formula  space group  case  theory  result
Ba3Sn5  Cmcm, orthorhombic  (111) facet  GGA-PBEsol  E_surf 0.50 J/m²
Er3Ni7Be2  R-3m, rhombohedral  -  r²SCAN  elastic shear modulus 67 GPa; elastic modulus 175 GPa